Calculated properties

Compound & Symmetry & Method & Density of states within about 0.4 eV of the Fermi level [states/eV per atom] \\
\hline
Hf3ZrNi6 & Cm & LDA & 0.957 \\
ZrAlMoN$_{3}$ & I4mm & r2SCAN & 0.401 \\